Compound, Space group, Method, Spin polarization of the current [%]
Sr8Cu8O17, C2/m, DFT (r2SCAN), 17
Cs2LiNiBr6, P-3m1, r2SCAN+U+rVV10, 99
MnIn2AlSe6, C2/c, r2SCAN+rVV10, 100
Ca2NiZn2P3, P6_3/mmc, DFT (r2SCAN), -12
Cr2MoF8, C2/m, r2SCAN+U, 100
K3LiU2Se6, C2/m, r2SCAN+rVV10, 100
K3NaU2S6, C2/m, r2SCAN+rVV10, 100
Cu2AsF6, C2/c, r2SCAN+U+rVV10, -100
CsUSe2, R-3m, r2SCAN+rVV10, 100
Sc2HBr3, C2/m, r2SCAN+rVV10, 100
K3CaCe2O6, C2/m, r2SCAN+U, 100
CsCr2TiO8, C2/m, r2SCAN+U, 100